orthorhombic Al₅Sb₃Se₃ (Pmm2, no. 25), +1.6% uniaxial strain along [010]
functional: PBEsol
volume: 28.3 Å³ per atom